First-principles data

When B20 RuGe (space group P213) is calculated with HSE06, the net magnetization is 0.00 μB/atom.